Formula  System  Functional  Remark  Result
amorphous HfO2 film surface with an areal OH density of 6.7/nm²  reaction [C4H9S]* + Hf(NMe2)4 → NMe2* + [C4H9S]Hf(NMe2)3 (Hf(NMe2)4 = tetrakis(dimethylamido)hafnium) at a full inhibitor layer of butanethiol (bound by BuSH + OH* → C4H9S* + H2O; 3.3 per nm²), less one molecule per cell,, supercell area of 1.19 nm²  r2SCAN+rVV10  not checked against measurements; from a constrained structure, not a true saddle; one patch of a glass that a learned potential made; the products lie above the transition state; the top may be a constrained point on the way into the layer  TS energy relative to separated reactants -0.38 eV
amorphous SiO2 with 4.1 OH per nm²  reaction Ru(PhEt)(Et-chd) → Ru(PhEt)* + Et-chd (Ru(PhEt)(Et-chd) = (1-ethyl-1,4-cyclohexadiene)(ethylbenzene)ruthenium) at a full inhibitor layer of (dimethylamino)trimethylsilane (bound by SiMe3(NMe2) + H* → SiC3H9* + C2H7N; 2.8 per nm²), 1.45 nm² cell  r2SCAN+rVV10  not checked against measurements; a higher saddle may lie on the way; from a constrained structure, not a true saddle; one patch of a glass that a learned potential made; the constraint may raise the top; the slab has a lower form; the top is only rough  TS energy relative to separated reactants 3.47 eV; shift of the transition-state energy by the inhibitor, inhibited less uninhibited surface, each at its best site 3.16 eV
bare TiN(100) surface  reaction [C2H6N]* + Mo(PhEt)2 → [C2H6N]Mo(PhEt)* + PhEt (Mo(PhEt)2 = bis(ethylbenzene)molybdenum) at a full inhibitor layer of bis(dimethylamino)dimethylsilane (bound by SiMe2(NMe2)2 → SiC4H12N* + C2H6N*; 1.1 per nm²), supercell area of 1.78 nm²  rev-vdW-DF2//r2SCAN+rVV10  not checked against measurements; a structure isn't fully relaxed; from a constrained structure, not a true saddle; the true top may be higher  TS energy relative to separated reactants 1.49 eV
OH- and NH-terminated β-Si3N4(0001) (6.0 OH/nm², 6.0 NH/nm²)  reaction O-[C4H12NSi]* + Hf(NMe2)4 → O-Hf(NMe2)3* + [C4H12NSi]NMe2 (Hf(NMe2)4 = tetrakis(dimethylamido)hafnium) at a full inhibitor layer of bis(dimethylamino)dimethylsilane (bound by SiMe2(NMe2)2 + H* → SiC4H12N* + C2H7N; 2.0 per nm²), less one molecule per cell,, supercell area of 1.50 nm²  HSE06-D3(BJ)//r2SCAN+rVV10  not checked against measurements; a structure isn't fully relaxed; from a constrained structure, not a true saddle; the slab has a lower form; the true top may be higher  TS energy relative to separated reactants 0.74 eV; activation barrier relative to the adsorbed state 1.95 eV
amorphous Al2O3 film surface with an areal OH density of 7.2/nm²  reaction O-H* + MoO2Cl2 → O-MoO2Cl* + HCl at a full inhibitor layer of chlorotrimethylsilane (bound by SiMe3Cl + H* → SiC3H9* + HCl; 2.7 per nm²), supercell area of 1.11 nm²  r2SCAN+rVV10  not checked against measurements; one patch of a glass that a learned potential made; the slab has a lower form  TS energy relative to separated reactants 0.13 eV; activation barrier relative to the adsorbed state 0.76 eV; energy of the adsorbed products relative to the separated reactants -0.36 eV; overall reaction energy, separated reactants to separated products -0.24 eV
bare Ru(0001) surface  reaction HfI4 → HfI3* + I* at a full inhibitor layer of acetylacetone (enol) (bound by Hacac → C5H7O2* + ½ H2; 2.5 per nm²), less one molecule per cell,, supercell area of 1.57 nm²  optB88-vdW//r2SCAN+rVV10  not checked against measurements; from a constrained structure, not a true saddle; the inhibitors move aside, over an unknown barrier  TS energy relative to separated reactants -3.30 eV; shift of the transition-state energy by the inhibitor, inhibited less uninhibited surface, each at its best site 1.34 eV
bare W(110)  reaction Hf(NMe2)4 → C8H23HfN4* + H* (by C-H scission; Hf(NMe2)4 = tetrakis(dimethylamido)hafnium) at a full inhibitor layer of p-toluidine (bound by toluidine → C7H8N* + ½ H2; 2.0 per nm²), less one molecule per cell,, 1.48 nm² cell  optB88-vdW//r2SCAN+rVV10  not checked against measurements  TS energy relative to separated reactants -0.44 eV; activation barrier relative to the adsorbed state 0.42 eV; shift of the transition-state energy by the inhibitor, inhibited less uninhibited surface, each at its best site 2.48 eV; energy of the adsorbed products relative to the separated reactants -1.79 eV
hydroxylated monoclinic ZrO2(-111), with 4.5 bridging OH per nm²  reaction Ru(tmm)(CO)3 → Ru(tmm)(CO)2* + CO (Ru(tmm)(CO)3 = tricarbonyl(trimethylenemethane)ruthenium) at a full inhibitor layer of butanethiol (bound by BuSH + OH* → C4H9S* + H2O; 3.0 per nm²), 1.33 nm² cell  rev-vdW-DF2//r2SCAN+rVV10  not checked against measurements; an unconfirmed saddle  TS energy relative to separated reactants 1.26 eV; activation barrier relative to the adsorbed state 1.89 eV; shift of the transition-state energy by the inhibitor, inhibited less uninhibited surface, each at its best site 0.34 eV